With harmonic transition-state theory on RPBE//rev-vdW-DF2, we obtain for the reaction Ti(C6H6)2* → Ti(cyclo[CCHCHCHCHCH])(C6H6)* + H* on Si-terminated C54-TiSi2(111) precovered with 3.9 N(CH3)2 per nm² (cell cross-section 1.82 nm^2) (remark: the surface itself rearranges; the layer rearranges into a higher form than its reference, and a lower one may exist; the search may have missed a lower arrangement of the layer; may be too fast, as any rise to the separated fragments isn't counted) a log10 of the reaction probability per collision from the gas (300 °C, if the layer doesn't block it) of -39.6.

With harmonic transition-state theory on rev-vdW-DF2, we obtain for Co(CO)₃(NO)* → Co(CO)₂(NO)* + CO* on Co-precovered, Si-terminated CoSi₂(111) (5.4 Co/nm²) (cell cross-section 1.12 nm^2) (remark: this method missed its lab check on clean surfaces' barriers; no saddle was found on the path; may be too fast, as any rise to the separated fragments isn't counted) a log10 of the reaction probability per collision from the gas (300 °C) of 0.0.

Calculations on the reaction Ir(C2H4)2(acac)* → Ir(C2H4)(acac)* + C2H4* on Ir(111) precovered with 7.4 O per nm² (1.61 nm² cell, acac: acetylacetonate) with harmonic transition-state theory on r²SCAN+rVV10//rev-vdW-DF2 (remark: the same calculation in rev-vdW-DF2 missed its lab check on clean surfaces' barriers; any barrier to entering the layer is left out; may be too fast, as any rise to the separated fragments isn't counted) yield a log10 of the reaction probability per collision from the gas (300 °C, if the layer doesn't block it) of 0.0.

Calculations on the reaction MoF5* → MoF4* + F* on Si-terminated tetragonal MoSi2(112) precovered with 6.5 CH3 per nm² (1.24 nm² cell) with harmonic transition-state theory on r²SCAN+rVV10//rev-vdW-DF2 (remark: the same calculation in rev-vdW-DF2 missed its lab check on clean surfaces' barriers; the layer has a lower arrangement that the search missed; the saddle has no imaginary mode on a rigid slab; the surface itself rearranges; the layer rearranges into a higher form than its reference, and a lower one may exist; may include a further rebuilding of the surface; may be too fast, as any rise to the separated fragments isn't counted) yield a log10 of the reaction probability per collision from the gas (300 °C, if the layer doesn't block it) of -0.4.

Calculations on dissociation of adsorbed Si₂H₆ into SiH₃SiH₂* and H* on Si-terminated Mo₃Si(110) bearing 3.7 N(CH₃)₂ per nm² (cell cross-section 1.35 nm^2) with harmonic transition-state theory on rev-vdW-DF2 (remark: this method missed its lab check on clean surfaces' barriers; the saddle has no imaginary mode on a rigid slab; the layer rearranges into a higher form than its reference, and a lower one may exist; the search may have missed a lower arrangement of the layer) yield a log10 of the reaction probability per collision from the gas (300 °C, if the layer doesn't block it) of 0.0.

With harmonic transition-state theory on rev-vdW-DF2, we obtain for the reaction MoOCl3* → MoOCl2* + Cl* on Mo(110) precovered with 10.7 CO per nm² (1.12 nm² cell) (remark: this method missed its lab check on clean surfaces' barriers; the saddle has no imaginary mode on a rigid slab; may be too fast, as any rise to the separated fragments isn't counted) a log10 of the reaction probability per collision from the gas (300 °C, if the layer doesn't block it) of 0.0.

With harmonic transition-state theory on rev-vdW-DF2, we obtain for the reaction Ru(EtCp)2* → Ru(cyclo[C(CH2CH3)CCHCHCH])(EtCp)* + H* on Ru(10-15) precovered with 5.9 O per nm² (cell cross-section 1.69 nm^2) (remark: this method missed its lab check on clean surfaces' barriers; the layer rearranges into a higher form than its reference, and a lower one may exist; the search may have missed a lower arrangement of the layer; may be too fast, as any rise to the separated fragments isn't counted) a log10 of the reaction probability per collision from the gas (300 °C, if the layer doesn't block it) of 0.0.

With harmonic transition-state theory on rev-vdW-DF2, we obtain for the splitting of surface-bound H₂O₂ into 2 surface-bound OH fragments on the (111) face of rhodium already carrying 3.0 PF₃ per square nanometer (cell cross-section 1.01 nm^2) (remark: this method missed its lab check on clean surfaces' barriers; any barrier to entering the layer is left out) a log10 of the reaction probability per collision from the gas (300 °C, if the layer doesn't block it) of 0.0.

With harmonic transition-state theory on rev-vdW-DF2, we obtain for the reaction RuCl2(CO)3* → RuCl2(CO)2* + CO* on Al-terminated RuAl(100) precovered with 13.0 H per nm² (1.07 nm² cell) (remark: this method missed its lab check on clean surfaces' barriers; the barrier may be too high, as the path starts above the reactants' lowest state; the layer rearranges into a higher form than its reference, and a lower one may exist; any barrier to entering the layer is left out; may be too fast, as any rise to the separated fragments isn't counted) a log10 of the reaction probability per collision from the gas (300 °C, if the layer doesn't block it) of 0.0.

With harmonic transition-state theory on optB88-vdW//rev-vdW-DF2, we obtain for Ni(CH₂CHCH₂)₂(ads) → Ni(CH₂CHCH₂)(ads) + CH₂CHCH₂(ads) on NiAl(110) (Al/Ni termination, Al precoverage 12.8 nm⁻²) (cell cross-section 0.94 nm^2) (remark: the same calculation in rev-vdW-DF2 missed its lab check on clean surfaces' barriers; the surface itself rearranges; may be too fast, as any rise to the separated fragments isn't counted) a log10 of the reaction probability per collision from the gas (300 °C) of 0.0.

With harmonic transition-state theory on RPBE//rev-vdW-DF2, we obtain for the reaction Sc(Me-amd)Cp2* → Sc(CH3NC(CH3)NCH2)Cp2* + H* on Al/Sc-terminated Al3Sc(111) precovered with 2.5 CH3CH(CH2)CH3 per nm² (2.03 nm² cell, Me-amd: N,N'-dimethylacetamidinate) (remark: any barrier to entering the layer is left out; may be too fast, as any rise to the separated fragments isn't counted) a log10 of the reaction probability per collision from the gas (300 °C, if the layer doesn't block it) of -24.9.

Calculations on the reaction Co(Me-amd)2* → Co(Me-amd)* + Me-amd* on Co/Si-terminated CoSi(100) precovered with 2.6 N(CH3)2 per nm² (1.56 nm² cell, Me-amd: N,N'-dimethylacetamidinate) with harmonic transition-state theory on r²SCAN+rVV10//rev-vdW-DF2 (remark: the same calculation in rev-vdW-DF2 missed its lab check on clean surfaces' barriers; a lower path may have been missed; DFT didn't follow the whole path; the slab's lower magnetic state isn't used; may be too fast, as any rise to the separated fragments isn't counted; may be bound too weakly, as this method favours another spin) yield a log10 of the reaction probability per collision from the gas (300 °C, if the layer doesn't block it) of 0.0.